Calculated properties

[HSE03] HfZrAg (P4/nmm), neutral Hf-site vacancy, 24-atom simulation cell: average DOS within approximately ±0.4 eV of the Fermi level = 0.757 states/eV per atom
[DFT-LDA] ZrTaC₂ (P3m1), neutral C-site vacancy (site 3 of 6), 36-atom simulation cell: average DOS within approximately ±0.4 eV of the Fermi level = 0.237 states/eV per atom
[HSE06 hybrid DFT] Re3SnS4Te4 (R3m), As substituting for Te (next to 2 Re and 1 Sn), 1 in 16: average DOS within approximately ±0.4 eV of the Fermi level = 0.311 states/eV per atom
[vdW-DF3-opt1] YScAgIn (F-43m): average DOS within approximately ±0.4 eV of the Fermi level = 0.880 states/eV per atom
[HSE06 hybrid DFT] Pt₂Si (P31m), Fe replacing Pt (11-fold site), sublattice concentration 1/18: average DOS within approximately ±0.4 eV of the Fermi level = 0.125 states/eV per atom, near-EF spin polarization = -18.74 %, total magnetic moment per cell = 3.01 Bohr magnetons, largest local spin magnetic moment μ_spin = 3.011 Bohr magnetons
[vdW-DF2] Ga7Al3 (P-1), neutral Ga-on-Al antisite (next to 2 Al and 10 Ga), 30-atom cell (remark: doubtful): average DOS within approximately ±0.4 eV of the Fermi level = 0.344 states/eV per atom
[HSE06 hybrid DFT] Pt₅Cu₃ (P1), Co replacing Pt (site 4 of 5), sublattice concentration 1/15: average DOS within approximately ±0.4 eV of the Fermi level = 0.488 states/eV per atom, near-EF spin polarization = -7.80 %, total magnetic moment per cell = 4.307 Bohr magnetons, largest local spin magnetic moment μ_spin = 2.523 Bohr magnetons
[HSE06 hybrid DFT] ScNbPd₆ (P4/mmm), Ni replacing Pd (next to 4 Nb and 8 Pd), sublattice concentration 1/24: average DOS within approximately ±0.4 eV of the Fermi level = 0.314 states/eV per atom
[r2SCAN+D3(BJ)] YAlSn2 (P4/mmm), neutral Y-on-Al antisite, 32-atom cell: average DOS within approximately ±0.4 eV of the Fermi level = 0.436 states/eV per atom
[r2SCAN meta-GGA] cubic Laves phase YCo2 (Fd-3m), Zr substituting for Y, 1 in 8: average DOS within approximately ±0.4 eV of the Fermi level = 0.819 states/eV per atom, near-EF spin polarization = -51.80 %, total magnetic moment per cell = 15.47 Bohr magnetons, largest local spin magnetic moment μ_spin = 1.378 Bohr magnetons
[MS-B86bl] RhIn₅ (Pmma), Pb replacing In (site 2 of 4), sublattice concentration 1/20: average DOS within approximately ±0.4 eV of the Fermi level = 0.351 states/eV per atom
[r2SCAN+D3(BJ)-ATM] TaIr2Cu (I4/mmm), Pd substituting for Ir, 1 in 16: average DOS within approximately ±0.4 eV of the Fermi level = 0.485 states/eV per atom
[BEEF-vdW] IrSn (P3̄m1), Hf replacing Sn, sublattice concentration 1/18: average DOS within approximately ±0.4 eV of the Fermi level = 0.426 states/eV per atom
[r2SCAN+rVV10] Ca2PtPd3Al4 (P-4m2), neutral Pd-on-Pt antisite, 40-atom cell: average DOS within approximately ±0.4 eV of the Fermi level = 0.453 states/eV per atom
[HSE06 hybrid DFT] CaCu2Zn9 (P6/mmm), neutral Cu interstitial, 36-atom cell: average DOS within approximately ±0.4 eV of the Fermi level = 0.203 states/eV per atom
[GGA-PBEsol] CaFeO2Cl (C2/m), neutral Ca-on-Fe antisite, 30-atom cell (remark: not the ground state): average DOS within approximately ±0.4 eV of the Fermi level = 0.332 states/eV per atom, near-EF spin polarization = -48.25 %, total magnetic moment per cell = 18.01 Bohr magnetons, largest local spin magnetic moment μ_spin = 3.353 Bohr magnetons
[PBEsol+SOC] LaYRu₂Si₂ (P4mm): average DOS within approximately ±0.4 eV of the Fermi level = 0.671 states/eV per atom
[HSE06 hybrid DFT] Mg3LaRh8 (Cm): average DOS within approximately ±0.4 eV of the Fermi level = 0.566 states/eV per atom
[DFT-LDA] Zr2InC (R-3m): average DOS within approximately ±0.4 eV of the Fermi level = 0.372 states/eV per atom
[mBEEF] La₁₂Y₃In (P4/mmm), neutral La-site vacancy (site 4 of 5), 32-atom simulation cell: average DOS within approximately ±0.4 eV of the Fermi level = 1.441 states/eV per atom
[r2SCAN meta-GGA] Y₆CoCu₅ (Immm): average DOS within approximately ±0.4 eV of the Fermi level = 0.662 states/eV per atom
[GGA-PBEsol] B₅N₃As₂ (Cm): average DOS within approximately ±0.4 eV of the Fermi level = 0.041 states/eV per atom
[AM05] HfOsAs (P31m), neutral Os-site vacancy, 27-atom simulation cell: average DOS within approximately ±0.4 eV of the Fermi level = 0.424 states/eV per atom
[SG4] Zr₆TiC₇ (R3̄m): average DOS within approximately ±0.4 eV of the Fermi level = 0.170 states/eV per atom
[GGA-PBEsol] Ag₂SiSe₃ (Cm): average DOS within approximately ±0.4 eV of the Fermi level = 0.144 states/eV per atom
[r2SCAN meta-GGA] Ir₃NiSi₂ (P4̄m2), neutral Ir on the Si site, 24-atom simulation cell: average DOS within approximately ±0.4 eV of the Fermi level = 0.605 states/eV per atom
[mBEEF] Pt₂BiTe₃ (P3̄m1), In replacing Bi, sublattice concentration 1/6: average DOS within approximately ±0.4 eV of the Fermi level = 0.404 states/eV per atom
[SOGGA] MnAuZn₆ (P4/mmm), Pd replacing Au, sublattice concentration 1/4: average DOS within approximately ±0.4 eV of the Fermi level = 0.342 states/eV per atom, near-EF spin polarization = -20.79 %, total magnetic moment per cell = 12.94 Bohr magnetons, largest local spin magnetic moment μ_spin = 3.142 Bohr magnetons
[LAK] MgYPd₅AsP (P4mm): average DOS within approximately ±0.4 eV of the Fermi level = 0.274 states/eV per atom
[HSE06 hybrid DFT] Ca₂Au₂PSb (P3m1) (remark: doubtful): average DOS within approximately ±0.4 eV of the Fermi level = 0.141 states/eV per atom
[rMS-RPBEl] Ti₂W₂AlC₃ (P6₃mc), Ta replacing Ti (6-fold site), 6.25% Ta substitution: average DOS within approximately ±0.4 eV of the Fermi level = 0.296 states/eV per atom
[rev-vdW-DF2] A15 Nb3Sn (Pm-3n), V substituting for Sn, 1 in 8: average DOS within approximately ±0.4 eV of the Fermi level = 1.071 states/eV per atom